First-principles data

- monoclinic Li2PbGeS3Se in Cm, (010) in-plane biaxial strain of +1%: GGA-PBEsol lowest ω_opt(Γ) (< 0 if imaginary) 24.61 1/cm, mean clamped-ion dielectric constant 8.281, static refractive index n(0) averaged over directions 2.878
- AgInTe2 in I-42d: HISS+SOC theoretical direct band gap 1.008 eV [experimental value: smallest direct gap = 1.12 eV (300 K, absorption)]